DFT results

1. F-43m InP containing 3.1×10²⁰ cm⁻³ of Ga_In defects (1.56% of In sites), periodic array of neutral dopants, at the undoped r2SCAN+rVV10 lattice, no spin-orbit coupling: LAK on r2SCAN geometries (remark: the same calculation in HSE06 missed its lab check) calculated Δ(EC − EV) on doping for the host-like band edges -0.016 eV
2. gaseous In(OH)(Me-amd)2⁺, doublet, cation of: bis(N,N'-dimethylacetamidinato)(hydroxo)indium: ωB97X-D3(BJ) E_ZPE 7.500 eV
3. Si, substitutional Zn dopant complexed with C at an interstitial site (Zn_Si–C_i), net spin 1 μB at charge +1 and 0 μB at charge 0: HSE06 (remark: it has rearranged away from the named sites; the same atoms are lower as another defect; such values missed their lab check) relaxation energy in charge state +1, from the equilibrium geometry of charge state 0 0.25 eV, HR factor, q = +1, starting at the q = 0 geometry 22, effective phonon energy ħΩ in charge state +1, along the +1/0 configuration coordinate 11 meV, relaxation energy in charge state 0, from the equilibrium geometry of charge state +1 0.28 eV, HR factor, q = 0, starting at the q = +1 geometry 25, effective phonon energy ħΩ in charge state 0, along the +1/0 configuration coordinate 11 meV
4. amorphous In-Ga-Zn oxide (In:Ga:Zn = 1:1:2), Ga atom (bonded to 4 O; 2.30 Å from the defect) at an O vacancy with one H 3.7 Å away (charge -1; as H on metal; the missing O was bonded to 2 Ga and 1 Zn; the metals nearest to the vacant site are Zn at 1.4 Å, In at 1.9 Å, Zn at 2.3 Å, Ga at 3.0 Å and Zn at 3.3 Å): r2SCAN (remark: such values missed their lab check; a learned potential made the glass; metals trap two of the electrons, and in HSE06 such forms are almost never as stable as charge +1) ⁷¹Ga C_Q 21.9 MHz, electric field gradient asymmetry parameter 0.25
5. am-InGaZnO4, O atom (bonded to 1 In, 1 Ga and 2 Zn; 3.64 Å from the defect) at an O vacancy (charge +2; the missing O was bonded to 1 In, 1 Ga and 2 Zn; nearest metals Zn at 1.9 Å, Ga at 2.0 Å, Zn at 2.4 Å, In at 2.5 Å and Ga at 3.2 Å): HSE06 on r2SCAN geometries (remark: such values missed their lab check; a learned potential made the glass) C_Q (e²qQ/h) of ¹⁷O 1.87 MHz
6. pristine iridium (111) substrate, surface Ir atom (bonded to 9 Ir, and to C and 2 Co of the adsorbate; level with the adsorbate-free surface's top heavy atom) beside reacted dicobalt hexacarbonyl tert-butylacetylene (split into C10H9Co2O4 (on Ir), 2 × CO (on Ir) and H (on Ir)), coverage 0.63 per nm²: r2SCAN+rVV10 (remark: other products may be lower) length of the shortest iridium–iridium bond 2.66 Å, maximum bond distance r_max(Ir–Ir) 2.80 Å, Ir–C(ads) bond length 2.09 Å, minimum substrate–adsorbate bond length d(Ir–Co) 2.52 Å, longest Ir–Co(ads) bond length 2.53 Å
7. Ge(111) terminated by one H atom per outermost Ge atom, reaction Ge-H* + Si2Cl6 → Ge-Si(SiCl3)Cl2* + HCl (ligand exchange on a hydrogen-ended surface; SiCl3 = trichlorosilyl), 1.25 nm² cell: r2SCAN+rVV10 (remark: not checked against measurements) ΔE‡ (from the adsorbed state) 2.08 eV, transition state energy with respect to the isolated reactants 1.75 eV, reverse activation barrier measured from the adsorbed final state 1.56 eV, effective energy barrier including the desorption step (largest climb from any state to any later state) 2.08 eV
8. monoclinic Ga2O3, Fe substitutional on Ga complexed with a Zn substitutional on Ga (Fe_Ga–Zn_Ga), charge +1, spin 3/2, on the Ga site with 4 O at a mean 1.84 Å and the Ga site with 6 O at a mean 2.00 Å, about C1 symmetry, nucleus: O with 1 Fe at 1.86 Å and 2 Ga at 1.89 Å, 1.86 Å from the atom with the most spin: HSE06 (remark: the ground state is unsure) ¹⁷O principal hyperfine coupling constant (smallest in magnitude) 1.80 MHz, ¹⁷O HFC principal value Aii (second largest in magnitude) -5.36 MHz, ¹⁷O A-tensor eigenvalue of largest magnitude -15.3 MHz, core contribution to the ¹⁷O Fermi contact term 1.13 MHz
9. H_i near the interfaces of the ZrO2/SiO2/Si(001) stack, 0.7 Å into the amorphous SiO2 from interface 2, the first interface of SiO2 with ZrO2, bonded to 1 O at charge +1, bonded to 1 Zr at charge -1, Fermi level at the VBM of Si, against H2 molecules: HSE06 (remark: one site in one model; its depth differs with its charge; not checked against measurements) ΔEf, charge state -1 0.77 eV
10. Ti-Al compound TiAl [P4/mmm], interstitial Ar diffusion, at the highest saddle for diffusion in three dimensions, Ar next to 3 Ti and 3 Al, host Al displaced off the lattice sites: r2SCAN (remark: run without spin, though r2SCAN would give the crystal moments) q_Bader(Ar) -0.61 e, Ar Bader volume 15.8 Å³
11. HfO2 (hafnium oxide) [Pca2_1], Ti substitutional on Hf complexed with H at an interstitial site (Ti_Hf–H_i), charge 0, spin 1/2, about C1 symmetry, nucleus: Hf with 7 O at 2.03 to 2.23 Å, 3.89 Å from the atom with the most spin: HSE06 (remark: hardly checked against measurements for such a metal; the electron may be partly the host's own; the isotropic part lacks core polarization) A_iso(¹⁷⁷Hf) 3.91 MHz, axial part (A∥ − A_iso)/2 of the ¹⁷⁷Hf hyperfine tensor 0.30 MHz
12. lone Cr ad-atom on Fe(100): RPBE (remark: functionals disagree on its spin) energy change for site exchange with a surface atom -0.303 eV
13. ordered Hf0.5Zr0.5O2 [Pc], La substitutional on Hf complexed with a W substitutional on Hf (La_Hf–W_Hf), polar orthorhombic phase, Hf and Zr in alternate (001) planes, charge -1, spin 1, about C1 symmetry, nucleus: Zr with 7 O at 2.01 to 2.34 Å, 3.44 Å from the atom with the most spin: PBEsol on HSE06 geometries (remark: hardly checked against measurements for such a metal; the isotropic part lacks core polarization) ⁹¹Zr dipolar hyperfine term T (A∥ = a_iso + 2T) -0.47 MHz
14. Ir-Al compound IrAl3 [P6_3/mmc], Na3As-type structure, in tension along [2-1-10], other stresses relaxed: r2SCAN σ_true (tension, ε = 1%) 1.25 GPa, σ_true (tension, ε = 2.5%) 3.50 GPa
15. Pd2Si (palladium silicide) [P-62m], freestanding 0.47-nm-diameter nanowire oriented along the [2-1-10] direction, 8 atoms per repeat, as Pd5Si3, 300 K, current along the wire: PBEsol on rescaled r2SCAN geometries (remark: not checked against measurements; partly reconstructed from the ideal cut; functionals differ widely on its moments; another spin state competes) ballistic conductance for a Fermi level shift of -0.1 eV 1.54 G₀, ballistic conductance for a Fermi level shift of +0.1 eV 1.52 G₀
16. MgZnO2 (Pmc21) with Ce on 3.12% of the Mg sites (6.6×10²⁰ cm⁻³), ordered alloy, periodic array of neutral dopants, at the undoped r2SCAN lattice, site symmetry m: r2SCAN (remark: not checked against measurements) average Ce nearest-neighbor distance 2.234 Å, minimum nearest-neighbour distance of Ce 2.223 Å, largest distance from Ce to a nearest neighbor 2.266 Å, Ce offset from the regular lattice position 0.08 Å, magnetic moment per dopant atom 1.01 μB, average first-nearest-neighbor (1NN) distance at the host site prior to substitution 1.964 Å
17. amorphous In-Ga-Zn oxide (In:Ga:Zn = 1:1:4), In atom (bonded to 5 O at 2.04 to 2.25 Å), defect-free, quenched sample 6: r2SCAN (remark: such values missed their lab check, which had only other elements; a learned potential made the glass; the sign means little, as η is near 1) C_Q(¹¹⁵In) -268 MHz, electric field gradient asymmetry parameter 0.97
18. θ-Al2O3 [C2/m], vacancy of Al next to interstitial H, charge 0, spin 1, on the Al site with 4 O at a mean 1.77 Å, about C1 symmetry, nucleus: Al with 6 O at 1.81 to 1.97 Å, part of the defect, 3.53 Å from the atom with the most spin: PBEsol on HSE06 geometries ²⁷Al nuclear quadrupole coupling constant (NQCC) 5.74 MHz, integrated spin magnetization in the atom's Voronoi volume -0.006 electrons
19. interstitial O atom in the subsurface layers of the Al/Rh-terminated RhAl(110) slab, 1.3 O atoms/nm², most stable site 2.15 to 4.3 Å deep: RPBE on rescaled rev-vdW-DF2 geometries (remark: the same calculation in rev-vdW-DF2 missed its lab check on pure metals) O absorption energy relative to H2O(g) − H2(g) (negative if exothermic) 3.24 eV, ΔE vs. O(ads) 3.52 eV
20. alpha-quartz SiO2, Zr substitutional on Si complexed with a Zr substitutional on Si (Zr_Si–Zr_Si), charge -1, spin 1/2, about C1 symmetry, nucleus: O with 2 Zr at 1.93 to 1.98 Å, 1.98 Å from the atom with the most spin: HSE06 (remark: a lower, rearranged state exists; the sign means little, as η is near 1) e²qQ/h for ¹⁷O -1.32 MHz, asymmetry parameter η 0.90
21. Os [P6_3/mmc], vacancy-assisted Mn migration, on Os's site, paired with a vacancy of Os: PBEsol on r2SCAN geometries Mn magnetic moment in the lowest-energy configuration 1.61 μB
22. Pb2ZrTiO6 (lead zirconium titanium oxide) [R3m], Ag substitutional on Ti (Ag_Ti): DD-RSH-CAM (remark: less sure for a partly filled d or f shell) (-1/-2) level relative to the valence band maximum 1.14 eV, (-1/-2) level's depth below the conduction band minimum 3.27 eV, (-2/-3) level relative to the valence band maximum 1.42 eV, (-2/-3) level's depth below the conduction band minimum 3.00 eV
23. [Bi(NH3)2(H2O)6]^3+ + NH3 <=> [Bi(NH3)3(H2O)5]^3+ + H2O (aqueous): ωB97M-V/SMD//B3LYP-D4 with 12 explicit outer waters (remark: this method missed its lab check; the method's mean absolute error on like measurements is 2.5 log units) log10 K_assoc at T = 25 °C 1.9, standard Gibbs free energy of reaction at 25 °C -11.0 kJ mol⁻¹
24. Pt2Si (platinum silicide) [I4/mmm], in tension along [001], other stresses relaxed: r2SCAN (remark: past the first instability in r2SCAN) volume change at 17.5% tensile strain 8.2 %, volume change at 20% tensile strain 9.6 %, volume change at 22.5% tensile strain 11.0 %, volume change at 25% tensile strain 12.5 %, volume change at 27.5% tensile strain 14.1 %, volume change at 30% tensile strain 15.6 %
25. O_i near the a-HfO2/a-InGa3Zn2O8 interface, 0.7 Å into the amorphous HfO2 from interface 1, bonded to 2 O at charge +2, bonded to 2 Hf + 2 Zn at charge -2: TASK (remark: one site in one model; a metastable level in HSE06; includes a wider rearrangement of the stack; not converged with the cell's size; the same calculation in HSE06 missed its lab check) (0/-1) charge transition level above the VBM of amorphous InGa3Zn2O8 1.25 eV
26. the aqueous equilibrium [TaO(C3H2O4)(OH)2(H2O)]⁻ ⇌ [TaO(C3H2O4)(OH)3]²⁻ + H⁺, ligand, in any protonation state: malonate: PBE0-D3(BJ)/SMD//B3LYP-D4 with no outer waters and a literature proton hydration energy (remark: the same calculation in ωB97M-V/SMD missed its lab check; the method's mean absolute error on like measurements is 4.1 log units) pKa value at 25 °C 9.5
27. a-GaZnO (Ga:Zn = 1:5), Zn atom (neighbours O at 1.92, 1.94, 1.95 and 1.98 Å; nearest metal Zn at 2.90 Å; 4.97 Å from the defect) at an O vacancy holding one H (charge 0; as H on metal; the missing O was bonded to 1 Ga and 2 Zn; nearest metals Zn at 1.6 Å, Ga at 1.9 Å, Zn at 1.9 Å, Zn at 3.1 Å and Zn at 3.5 Å): HSE06 on r2SCAN geometries (remark: a learned potential made the glass; it may ionize in a larger cell; this form is never the stable one in HSE06) local s spin magnetization inside the PAW sphere 0.003 electrons, p component of the local spin magnetization in the PAW sphere 0.004 electrons, l = 2 spin population in the atom's PAW augmentation sphere 0.002 electrons
28. α-quartz GeO2, Al substitutional on Ge complexed with a Si substitutional on Ge (Al_Ge–Si_Ge), charge 0, spin 1/2, about C1 symmetry, nucleus: O with 1 Si at 1.60 Å and 1 Al at 1.70 Å, 2.72 Å from the atom with the most spin: HSE06 (remark: HSE06, which gave the structure, may spread the hole too far) ¹⁷O principal hyperfine coupling constant (smallest in magnitude) 4.87 MHz, ¹⁷O HFC principal value Aii (second largest in magnitude) 5.13 MHz, ¹⁷O A-tensor eigenvalue of largest magnitude -15.7 MHz, core contribution to the ¹⁷O Fermi contact term 5.61 MHz
29. non-crystalline In–Ga–Zn oxide with [In]:[Ga]:[Zn] = 2:1:3, O atom (bonded to 4 Zn; 2.93 Å from the defect) at interstitial H (charge -1; as H on metal; nearest metals Zn at 1.7 Å, Zn at 1.7 Å, Zn at 2.6 Å, Zn at 2.7 Å and Zn at 3.0 Å): LAK on r2SCAN geometries (remark: such values missed their lab check; a learned potential made the glass; usually not the lowest form at this charge; includes a lasting rearrangement of the glass) C_Q (e²qQ/h) of ¹⁷O 1.27 MHz
30. reorganized amorphous Si3N4 surface with NH2 and NH terminations after displacement of 0.9 NH2 nm⁻² by Br, 1.16 nm² cell: r2SCAN+rVV10 (remark: one patch of a glass that a learned potential made; the starting surface has a lower form) ΔE_vac vs. the unmodified surface (referenced to the potential deep in the slab) 0.24 eV
31. surface step H2* → 2 H* over mixed Ni/Si-terminated NiSi(111) carrying 6.9 Cl per nm², 1.16 nm² cell: harmonic transition-state theory on rev-vdW-DF2 (remark: this method missed its lab check on clean surfaces' barriers; the layer rearranges into a higher form than its reference, and a lower one may exist; DFT didn't follow the whole path) common logarithm of the rate constant of the back reaction in s⁻¹ per site, at 300 °C and unit coverages 10.0
32. dissociation of adsorbed SiF3CH3 into adsorbed CH3 and SiF3 on Si/Ti-terminated C54-TiSi2(131) (axis setting a < b < c): harmonic transition-state theory on optB88-vdW//rev-vdW-DF2 (remark: the same calculation in rev-vdW-DF2 missed its lab check on barriers; DFT didn't follow the whole path) log10 of the forward rate constant in s⁻¹ at 200 °C 0.6, log10 of the forward rate constant in s⁻¹ at 300 °C 2.5, log10 of the forward rate constant in s⁻¹ at 400 °C 3.8, common logarithm of the rate constant of the back reaction in s⁻¹ per site, at 300 °C and unit coverages 1.3, log10 of the reactive sticking coefficient at 300 °C -6.3